Ba3In3Ga8 (Immm) was studied in r²SCAN, where its unscreened Drude plasma energy equals 3.83 eV, its minimum principal-axis bare plasma energy ħω_p,min equals 2.96 eV, its lowest plasmon excitation energy equals 11.68 eV, its localised surface plasmon Q factor (−ε_1/ε_2) for 633 nm light equals 0.27, its fraction of incident sunlight absorbed by an opaque specimen equals 34 % and its fraction of daylight transmitted by a 10-nm-thick film equals 19 %.